Calculated properties

## monoclinic PdNiSi2 (P2_1, #4)
PBEsol results
distance from nickel to the closest atom in its first coordination shell: 2.393 Å
first-shell Ni bond distance (max.): 2.795 Å

## orthorhombic SnZnCdO4 (Pmma, #51), +1.6% biaxial strain in the (001) plane, other dimensions held
PBE results
mean nearest-neighbour distance: 2.081 Å
distance from tin to the closest atom in its first coordination shell: 2.015 Å
first-shell Sn bond distance (max.): 2.198 Å

## tetragonal TiSrO3, -1.2% biaxial strain in the (001) plane
mBJ results
remark: doubtful
direction-averaged hole mass mh (harmonic mean): 1.745 m_e

## orthorhombic NiMnSSe (Pmc2_1, #26)
PBEsol results
lattice parameter a: 3.723 Å
unit-cell parameter b: 5.599 Å
cell length c: 6.521 Å
mass density: 5.489 g/cm3
mean nearest-neighbour distance: 2.208 Å
distance from selenium to the closest atom in its first coordination shell: 2.348 Å